When rhombohedral La₃Pt₈Y (space group No. 160) is calculated with r2SCAN (remark: metallic, and in good metals electrons carry most of the heat), the bulk over shear modulus is 2.35, the longitudinal sound speed is 4.17 km/s, the transverse sound speed is 2.17 km/s, the mean sound speed is 2.43 km/s, the Debye temperature is 268 K and the minimum lattice thermal conductivity is 0.65 W/(m K). When cubic GeRu (space group No. 221) is calculated with r2SCAN (remark: metallic, and in good metals electrons carry most of the heat), the bulk over shear modulus is 2.92, the longitudinal sound speed is 5.68 km/s, the transverse sound speed is 2.75 km/s, the mean sound speed is 3.09 km/s, the Debye temperature is 385 K and the minimum lattice thermal conductivity is 1.1 W/(m K). When triclinic CoEr₂O₁₄S₂Te₂ (space group No. 2) is calculated with r²SCAN+U, the bulk over shear modulus is 1.59, the longitudinal sound speed is 4.14 km/s, the transverse sound speed is 2.42 km/s, the mean sound speed is 2.68 km/s, the Debye temperature is 337 K and the minimum lattice thermal conductivity is 0.89 W/(m K). We ran r2SCAN on orthorhombic AuGa₄IrY₂ (space group No. 38) (remark: metallic, and in good metals electrons carry most of the heat) and found that its bulk over shear modulus is 1.98, its longitudinal sound speed is 4.44 km/s, its transverse sound speed is 2.44 km/s, its mean sound speed is 2.72 km/s, its Debye temperature is 306 K and its minimum lattice thermal conductivity is 0.74 W/(m K). We ran r2SCAN on Ca2AgSn3 (space group Cm) (remark: metallic, and in good metals electrons carry most of the heat) and found that its bulk over shear modulus is 3.43, its longitudinal sound speed is 3.43 km/s, its transverse sound speed is 1.57 km/s, its mean sound speed is 1.77 km/s, its Debye temperature is 177 K and its minimum lattice thermal conductivity is 0.41 W/(m K). We ran r²SCAN+rVV10 on C22H22O4 (space group P-1) and found that its bulk over shear modulus is 2.59, its longitudinal sound speed is 3.90 km/s, its transverse sound speed is 1.97 km/s, its mean sound speed is 2.21 km/s, its Debye temperature is 319 K and its minimum lattice thermal conductivity is 1.0 W/(m K). We ran r2SCAN on β-AgAlO₂ and found that its bulk over shear modulus is 3.81, its longitudinal sound speed is 5.50 km/s, its transverse sound speed is 2.42 km/s, its mean sound speed is 2.74 km/s, its Debye temperature is 349 K and its minimum lattice thermal conductivity is 1.1 W/(m K). We ran r2SCAN on orthorhombic B₄CrTi (space group No. 71) (remark: metallic, and in good metals electrons carry most of the heat) and found that its bulk over shear modulus is 1.08, its longitudinal sound speed is 10.6 km/s, its transverse sound speed is 6.82 km/s, its mean sound speed is 7.49 km/s, its Debye temperature is 1108 K and its minimum lattice thermal conductivity is 3.3 W/(m K). When monoclinic MnZn₁₁Zr (space group No. 12) is calculated with r2SCAN (remark: metallic, and in good metals electrons carry most of the heat), the bulk over shear modulus is 1.72, the longitudinal sound speed is 4.95 km/s, the transverse sound speed is 2.84 km/s, the mean sound speed is 3.15 km/s, the Debye temperature is 383 K and the minimum lattice thermal conductivity is 0.99 W/(m K). We ran r²SCAN+rVV10 on triclinic PS₃TeY (space group No. 2) and found that its bulk over shear modulus is 1.50, its longitudinal sound speed is 3.03 km/s, its transverse sound speed is 1.80 km/s, its mean sound speed is 1.99 km/s, its Debye temperature is 198 K and its minimum lattice thermal conductivity is 0.41 W/(m K). When monoclinic Ag₇Al₃Ca₂ (space group No. 10) is calculated with r2SCAN (remark: metallic, and in good metals electrons carry most of the heat), the bulk over shear modulus is 2.26, the longitudinal sound speed is 4.41 km/s, the transverse sound speed is 2.33 km/s, the mean sound speed is 2.60 km/s, the Debye temperature is 287 K and the minimum lattice thermal conductivity is 0.69 W/(m K). When orthorhombic Al₂NiS₄ (space group No. 74) is calculated with r2SCAN, the bulk over shear modulus is 2.41, the longitudinal sound speed is 6.61 km/s, the transverse sound speed is 3.41 km/s, the mean sound speed is 3.82 km/s, the Debye temperature is 439 K and the minimum lattice thermal conductivity is 1.1 W/(m K). We ran r²SCAN+rVV10 on triclinic C₄H₆N₂O₇SSr (space group No. 2) and found that its bulk over shear modulus is 2.57, its longitudinal sound speed is 4.47 km/s, its transverse sound speed is 2.26 km/s, its mean sound speed is 2.53 km/s, its Debye temperature is 341 K and its minimum lattice thermal conductivity is 1.0 W/(m K). When cubic IrMg₂Zr (space group No. 216) is calculated with r2SCAN (remark: metallic, and in good metals electrons carry most of the heat), the bulk over shear modulus is 3.03, the longitudinal sound speed is 4.65 km/s, the transverse sound speed is 2.23 km/s, the mean sound speed is 2.51 km/s, the Debye temperature is 286 K and the minimum lattice thermal conductivity is 0.74 W/(m K). We ran r²SCAN+rVV10 on monoclinic C₁₂H₉Cl₂N₅OZn₂ (space group No. 15) and found that its bulk over shear modulus is 2.70, its longitudinal sound speed is 4.01 km/s, its transverse sound speed is 1.99 km/s, its mean sound speed is 2.24 km/s, its Debye temperature is 296 K and its minimum lattice thermal conductivity is 0.88 W/(m K). We ran r2SCAN on Ti2NiRh2CuAl2 (space group P-4m2) (remark: metallic, and in good metals electrons carry most of the heat) and found that its bulk over shear modulus is 2.71, its longitudinal sound speed is 6.16 km/s, its transverse sound speed is 3.06 km/s, its mean sound speed is 3.44 km/s, its Debye temperature is 429 K and its minimum lattice thermal conductivity is 1.2 W/(m K). We ran r2SCAN on orthorhombic CaIn₅PdPt (space group No. 44) (remark: metallic, and in good metals electrons carry most of the heat) and found that its bulk over shear modulus is 2.62, its longitudinal sound speed is 3.61 km/s, its transverse sound speed is 1.82 km/s, its mean sound speed is 2.04 km/s, its Debye temperature is 213 K and its minimum lattice thermal conductivity is 0.50 W/(m K). We ran r2SCAN on monoclinic F₈PdZn₂ (space group No. 12) and found that its bulk over shear modulus is 3.17, its longitudinal sound speed is 4.80 km/s, its transverse sound speed is 2.26 km/s, its mean sound speed is 2.55 km/s, its Debye temperature is 333 K and its minimum lattice thermal conductivity is 1.0 W/(m K). When Mg3Rh2ZnIn3 (space group P-62m) is calculated with r2SCAN (remark: metallic, and in good metals electrons carry most of the heat), the bulk over shear modulus is 2.47, the longitudinal sound speed is 4.32 km/s, the transverse sound speed is 2.22 km/s, the mean sound speed is 2.48 km/s, the Debye temperature is 280 K and the minimum lattice thermal conductivity is 0.70 W/(m K). When monoclinic O₁₂P₃RbTh₂ (space group No. 15) is calculated with r2SCAN, the bulk over shear modulus is 1.98, the longitudinal sound speed is 5.34 km/s, the transverse sound speed is 2.93 km/s, the mean sound speed is 3.27 km/s, the Debye temperature is 407 K and the minimum lattice thermal conductivity is 1.1 W/(m K). When monoclinic B₅Ca₂Ru₃ (space group No. 5) is calculated with r2SCAN (remark: metallic, and in good metals electrons carry most of the heat), the bulk over shear modulus is 2.34, the longitudinal sound speed is 6.66 km/s, the transverse sound speed is 3.48 km/s, the mean sound speed is 3.89 km/s, the Debye temperature is 483 K and the minimum lattice thermal conductivity is 1.3 W/(m K). We ran r2SCAN on Heusler AlCo₂Zr (remark: metallic, and in good metals electrons carry most of the heat) and found that its bulk over shear modulus is 1.52, its longitudinal sound speed is 6.35 km/s, its transverse sound speed is 3.76 km/s, its mean sound speed is 4.16 km/s, its Debye temperature is 513 K and its minimum lattice thermal conductivity is 1.3 W/(m K). When Tutton salt Rb₂Mg(SeO₄)₂·6H₂O is calculated with r2SCAN, the bulk over shear modulus is 2.68, the longitudinal sound speed is 3.73 km/s, the transverse sound speed is 1.86 km/s, the mean sound speed is 2.09 km/s, the Debye temperature is 275 K and the minimum lattice thermal conductivity is 0.81 W/(m K). When monoclinic Cu₄Dy₄K₂Se₉ (space group No. 12) is calculated with r2SCAN, the bulk over shear modulus is 1.68, the longitudinal sound speed is 3.83 km/s, the transverse sound speed is 2.21 km/s, the mean sound speed is 2.45 km/s, the Debye temperature is 254 K and the minimum lattice thermal conductivity is 0.55 W/(m K). When orthorhombic Cr₄Sc₂Si₅ (space group No. 72) is calculated with r2SCAN (remark: metallic, and in good metals electrons carry most of the heat), the bulk over shear modulus is 0.96, the longitudinal sound speed is 7.29 km/s, the transverse sound speed is 4.81 km/s, the mean sound speed is 5.27 km/s, the Debye temperature is 655 K and the minimum lattice thermal conductivity is 1.6 W/(m K). We ran r2SCAN on hexagonal HfSc₂Zn₆ (space group No. 191) (remark: metallic, and in good metals electrons carry most of the heat) and found that its bulk over shear modulus is 1.46, its longitudinal sound speed is 5.08 km/s, its transverse sound speed is 3.04 km/s, its mean sound speed is 3.36 km/s, its Debye temperature is 390 K and its minimum lattice thermal conductivity is 0.94 W/(m K). We ran r2SCAN on monoclinic Ca₂RhSi₂ (space group No. 12) (remark: metallic, and in good metals electrons carry most of the heat) and found that its bulk over shear modulus is 1.49, its longitudinal sound speed is 5.78 km/s, its transverse sound speed is 3.44 km/s, its mean sound speed is 3.81 km/s, its Debye temperature is 414 K and its minimum lattice thermal conductivity is 0.94 W/(m K). We ran r2SCAN on ScNiGa4 (space group Cmcm) (remark: metallic, and in good metals electrons carry most of the heat) and found that its bulk over shear modulus is 2.06, its longitudinal sound speed is 5.07 km/s, its transverse sound speed is 2.75 km/s, its mean sound speed is 3.07 km/s, its Debye temperature is 365 K and its minimum lattice thermal conductivity is 0.94 W/(m K). When monoclinic CuFe₂Ni₆ (space group No. 12) is calculated with r2SCAN (remark: metallic, and in good metals electrons carry most of the heat), the bulk over shear modulus is 2.29, the longitudinal sound speed is 6.01 km/s, the transverse sound speed is 3.16 km/s, the mean sound speed is 3.53 km/s, the Debye temperature is 474 K and the minimum lattice thermal conductivity is 1.4 W/(m K). When rhombohedral Gd₃InO₆ (space group No. 148) is calculated with r2SCAN, the bulk over shear modulus is 2.66, the longitudinal sound speed is 5.41 km/s, the transverse sound speed is 2.71 km/s, the mean sound speed is 3.04 km/s, the Debye temperature is 366 K and the minimum lattice thermal conductivity is 0.99 W/(m K). We ran r2SCAN on orthorhombic Pd₅Sn₂Sr (space group No. 71) (remark: metallic, and in good metals electrons carry most of the heat) and found that its bulk over shear modulus is 4.95, its longitudinal sound speed is 3.81 km/s, its transverse sound speed is 1.52 km/s, its mean sound speed is 1.72 km/s, its Debye temperature is 189 K and its minimum lattice thermal conductivity is 0.52 W/(m K). When orthorhombic Cl₄Na₂Sr (space group No. 63) is calculated with r²SCAN+rVV10, the bulk over shear modulus is 1.93, the longitudinal sound speed is 4.27 km/s, the transverse sound speed is 2.37 km/s, the mean sound speed is 2.64 km/s, the Debye temperature is 271 K and the minimum lattice thermal conductivity is 0.60 W/(m K).